r2SCAN+rVV10//rev-vdW-DF2 predicts that the elementary step *CHCHCHCHC → *CCHCHCHC + *H on the Ni/Si-terminated (010) facet of NiSi in the cell setting with b < a < c (remark: not checked against measurements; the surface itself rearranges) has a reaction energy E_rxn, non-interacting separate adsorbates of 0.78 eV.
RPBE//rev-vdW-DF2 predicts that NO* dissociation to N* and O* on the Al-terminated Al3Ti(110) surface (remark: not checked against measurements) has a reaction energy E_rxn, non-interacting separate adsorbates of -3.47 eV.
transition-state theory on PBEsol with r2SCAN+rVV10's prefactor predicts that a single Cu atom adsorbed on the Cl-passivated Si(100)-2×1 surface with one Cl per dimer atom (remark: the same calculation in r2SCAN+rVV10 missed its lab check on barriers; the adatom is metastable, as it's lower once it enters or rearranges the surface) has a surface-diffusion hop rate per path, lowest-barrier direction, 25 °C of 9e+07 s⁻¹, a surface-diffusion hop rate per path, lowest-barrier direction, 100 °C of 8.1e+08 s⁻¹, a surface-diffusion hop rate per path, lowest-barrier direction, 250 °C of 9.9e+09 s⁻¹ and a surface-diffusion hop rate per path, lowest-barrier direction, 400 °C of 4e+10 s⁻¹.
PBEsol predicts that a 2-atom Ir cluster on β-Si3N4(0001) with 6.0 Si-H and 6.0 NH per nm² (lowest form found, including any reaction with the surface) (remark: the same calculation in r2SCAN+rVV10 missed its lab check; it reacts with the surface, and a lower structure may well be missing) has a cluster binding energy per atom vs. separated adatoms on the surface (positive = bound) of 1.26 eV, an energy per metal atom referenced to the bulk phase of the metal of 2.45 eV and an E_b/n relative to isolated gas-phase atoms (positive = bound) of 5.93 eV.
ωB97M-V//ωB97X-D3(BJ) gives the gas-phase dissociative electron attachment e⁻ + ZrCl3I → ZrCl3 + I⁻ (remark: not checked against measurements) a reaction threshold energy from thermochemistry at 0 K of 0.32 eV.
vdW-DF2 gives TiI4 on an otherwise clean Co(0001) surface (adsorbed without dissociation, 1.19/nm²) (remark: partly dissociated, with a bond stretched by over 18%) a closest bonding distance of adsorbate Ti to surface Co of 2.19 Å.
PBE0-D3(BJ) gives gaseous Ti(NMe2)4(PH3) a magnitude of the dipole moment of 0.22 D, an orbital energy of the HOMO of -5.76 eV, a calculated HOMO–LUMO gap of 5.33 eV, a ZPVE of 923.1 kJ mol⁻¹, a standard entropy S° at 298 K of 694 J/(mol K) and a harmonic wavenumber of the most intense infrared absorption of 2966 cm-1.
PBE0-D3(BJ) gives the gas-phase reaction Rh(EtCp)(chd) → Rh(cyclo[CH2CHCHCHCHCH]) + EtCpH (EtCpH: 1-ethylcyclopentadiene, chd: 1,3-cyclohexadiene) an absolute value of the TS imaginary frequency of 1504 cm-1, a C–H distance in the transition state, breaking bond of 1.371 Å, a Rh–C distance in the transition state, breaking bond of 2.818 Å and a C-H bond length in the transition state (forming bond) of 1.404 Å.
RPBE//PBE0-D3(BJ) predicts that the gas-phase reaction SiCl3OCH(CH3)2 → CH3CHCH2 + SiCl3OH (remark: the same calculation in ωB97M-V missed its lab check on main-group barriers) has a transition-state enthalpy relative to reactants at 298 K, one step of 183.9 kJ mol⁻¹.
HSE06 on r2SCAN geometries predicts that a Ga atom (bonded to 4 O; 3.58 Å from the defect) at interstitial H (charge -1; as H on metal; nearest metals In at 1.8 Å, In at 2.3 Å, Ga at 3.2 Å, Zn at 3.5 Å and Ga at 3.5 Å) in InGaZnO4 in a low-density amorphous state at 5.53 g/cm³ (remark: such values missed their lab check; a learned potential made the glass; usually not the lowest form at this charge) has a C_Q (e²qQ/h) of ⁷¹Ga of -9.8 MHz.
ωB97M-V//ωB97X-D3(BJ) predicts that gaseous SbCl2(NHMe) (name: dichloro(methylamido)antimony) (remark: the ion is at best metastable) has a cation relaxation energy (E_relaxed − E_neutral geometry) of -0.73 eV.
transition-state theory on r2SCAN+rVV10 gives the reaction C2H5O* → C2H4O + H* at a full inhibitor layer of ethanol (bound by EtOH → C2H5O* + ½ H2; 5.7 per nm²) on clean ruthenium (0001) surface (1.57 nm² periodic slab model) (remark: this method missed its lab check on layers' densities and losses) an Arrhenius parameter E_a for the forward rate constant at 250 °C of 0.49 eV, a common logarithm of the preexponential factor (in s⁻¹) of the forward rate constant at 250 °C of 13.0, a base-10 logarithm of the forward rate constant in s⁻¹ at 250 °C of 8.3, a log k_b (base 10, backward reaction, s⁻¹) at 250 °C of 7.2, a k_B T² d ln k_des/dT for the gaseous product at 250 °C of 1.27 eV and a log10 of the product desorption prefactor in s⁻¹ (250 °C) of 18.4.